DFT results

According to DFT (LDA), Zn3CTe (#47) (at a pressure of 16 GPa) has a lattice constant a of 3.146 Å, a lattice constant b of 3.718 Å, a lattice constant c of 6.138 Å, a density of 7.766 g/cm³, a mean distance to the nearest neighbour of 2.071 Å and a shortest distance from Te to its first shell of neighbours of 2.577 Å.

According to DFT-PBE, In2Ag8AuSb (#38) has a lattice constant a of 4.186 Å, a lattice constant b of 6.155 Å, a lattice constant c of 18.18 Å, a density of 10.01 g/cm³, a mean distance to the nearest neighbour of 2.931 Å and a shortest distance from Sb to its first shell of neighbours of 2.948 Å.

According to PBE+D3(BJ), Sb2Se2Te (#166) (biaxially strained by -2% in the (0001) plane) has a lattice constant a of 4.027 Å, a lattice constant c of 29.21 Å, a density of 6.426 g/cm³, a mean distance to the nearest neighbour of 2.862 Å, a shortest distance from Sb to its first shell of neighbours of 2.798 Å and a longest distance from Sb to its first shell of neighbours of 3.118 Å. Experiment gives unstrained Sb2Se2Te (hexagonal, R-3m) a = 4.12, c = 29.5 Å (single crystal, approximate, end of single-phase solid solution range).

At the DFT-PBEsol level, Al2YLaO6 (#121) shows a lattice constant a of 5.257 Å, a lattice constant c of 7.538 Å, a density of 6.022 g/cm³, a mean distance to the nearest neighbour of 1.993 Å, a shortest distance from O to its first shell of neighbours of 1.885 Å and a longest distance from O to its first shell of neighbours of 1.898 Å.

At the rVV10 level, Mo3WTe8 (#44) (uniaxial [001] strain of -0.75%) shows a lattice constant a of 3.605 Å, a lattice constant b of 28.50 Å, a lattice constant c of 6.187 Å, a density of 7.798 g/cm³, a mean distance to the nearest neighbour of 2.760 Å and a shortest distance from W to its first shell of neighbours of 2.760 Å.

According to DFT-r2SCAN, OsNbO4 (#65) (uniaxial [100] strain of -1%) has a lattice constant a of 6.760 Å, a lattice constant b of 6.843 Å, a density of 8.542 g/cm³, a mean distance to the nearest neighbour of 2.004 Å, a shortest distance from O to its first shell of neighbours of 1.999 Å and a longest distance from O to its first shell of neighbours of 2.031 Å.

According to DFT-PBEsol, CoFeLa2Si2 (#115) has a lattice constant a of 3.985 Å, a lattice constant c of 7.221 Å, a density of 6.498 g/cm³, a mean distance to the nearest neighbour of 2.538 Å, a shortest distance from Fe to its first shell of neighbours of 2.298 Å and a longest distance from Fe to its first shell of neighbours of 2.298 Å.

At the DFT-PBEsol level, InSc2YN4 (#119) (uniaxial [110] strain of -3%) shows a lattice constant a of 4.573 Å, a lattice constant c of 9.315 Å, a density of 5.966 g/cm³, a mean distance to the nearest neighbour of 2.243 Å, a shortest distance from Y to its first shell of neighbours of 2.290 Å and a longest distance from Y to its first shell of neighbours of 2.408 Å.